Computed values

According to DFT (PBEsol), In2SSe2 (space group C2/m, no. 12) has a bulk modulus of 39 GPa. At the r2SCAN+rVV10+SOC level, Si3CGe2 (space group I-4m2, no. 119) shows a mean atomic volume of 17.0 Å^3/atom. According to HSE06 hybrid DFT, ordered HfTa1.5Nb0.5C3 (space group P-3m1, no. 164) has a DOS near EF (about ±0.4 eV) of 0.237 states/eV per atom. According to DFT (PBEsol), Ga7As5Sb2 (space group I-4m2, no. 119) has an E_form of -0.23 eV/atom.